Simulation summary

Compound & Symmetry & Functional & Remark & Electron effective mass [electron masses] \\
\hline
Ba$_3$PtO$_4$ & I4/mmm & AM05 & doubtful & 0.50 \\
Bi$_3$AsS$_3$Te$_3$ & Pm & r²SCAN+D3(BJ) & - & 0.36 \\
Ba$_2$SrH$_3$O$_3$Br$_3$ & R3 & r²SCAN+D4 & - & 0.39 \\
CsCu3Se2 & P-3m1 & DFT (LDA) & - & 0.47 \\
K$_2$CdGeTe$_4$ & I$\bar{4}$ & r²SCAN+SOC & - & 2.40 \\
TlClBr2 & P1 & HSE06+D3(BJ) & - & 0.40 \\
K$_2$NaPO$_4$ & I$\bar{4}$ & DFT (LDA) & - & 0.49 \\
Rb$_2$KAu$_3$Bi$_2$ & R$\bar{3}$m & DFT-PBEsol & - & 0.24 \\
GaBPSb & I212121 & DFT-r2SCAN & - & 0.28 \\
BaK2HfSe3S & P1 & DFT-PBEsol & - & 0.88 \\
AgAsO$_3$ & C2/m & BEEF-vdW & - & 0.23 \\
K2HSeI & P21/m & DFT (LDA) & - & 0.30 \\
Pb$_2$ZnSn$_3$S$_6$ & C2/m & HSEsol & - & 0.16 \\
Se$_4$I$_4$Br$_3$Cl & P1 & DFT (LDA) & doubtful & 0.81 \\
NaGe$_2$H$_3$O$_5$ & P1 & DFT-r2SCAN & - & 0.52 \\
Al$_2$CO (aluminium monoxycarbide) & R$\bar{3}$m & LMBJ & - & 0.35 \\
In$_4$BAs$_3$Sb$_2$ & Cm & DFT-HSE06 & doubtful: the gap is so narrow that the bands may be inverted & 0.03 \\
Rb$_2$Pd$_3$Se$_4$ & Fmmm & rev-vdW-DF2 & - & 0.64 \\
SrCdSSe & R3m & TM & - & 0.18 \\
Na2InAlSeS3 & P1 & DFT-PBEsol & - & 0.28 \\
MgCu$_2$SnTeSe$_3$ & Cm & DFT-r2SCAN & doubtful: the gap is so narrow that the bands may be inverted & 0.06 \\
In$_5$P$_4$Sb & Imm2 & LMBJ & - & 0.09 \\
BaHfSe$_3$ & R$\bar{3}$c & SCAN+rVV10 & - & 0.30 \\
CsIrSe$_2$ & P6$_3$/mmc & SOGGA11 & - & 0.36 \\
K$_2$GaAlO$_4$ & P2/m & r²SCAN+rVV10 & - & 0.38 \\
CsRb$_2$P & Fm$\bar{3}$m & DFT-PBEsol & - & 0.16 \\
Al$_4$P$_2$AsSb & Amm2 & DFT (LDA) & - & 0.29 \\
BaSr$_2$CaS$_4$ & Cmmm & DFT-HSE06 & doubtful & 0.42 \\
Li$_3$Cl$_2$At & Imm2 & HISS & - & 0.39 \\
Lu$_2$OSeF$_2$ & R$\bar{3}$m & DFT-r2SCAN & - & 1.14 \\
Rb$_4$Pd$_2$Se$_3$S & Cm & r²SCAN+D3(BJ) & doubtful & 0.68 \\
SrCu$_2$Se$_2$ & P$\bar{3}$m1 & DFT (LDA) & - & 0.08 \\